[r2SCAN, against HSE06's band edges] CaO3 (Aea2), substitutional sodium impurity at the calcium site (Na_Ca): acceptor ionisation energy (E_A − E_V) = 1.46 eV, trap depth of the deepest defect level, relative to the nearest band edge = 1.46 eV
[r2SCAN+rVV10] Ca8Zn4Ge5Si3O28 (P1): volume = 12.6 A^3/atom
[r²SCAN] Sc8RuV7O32 (C2): calculated density = 4.41 g/cc, formation energy ΔE_cp relative to the most competing phases = 42 meV/atom, cohesive energy = 6.36 eV/atom
[r2SCAN+rVV10] Ba2YAlTe5 (Cmc2_1): compression modulus = 33 GPa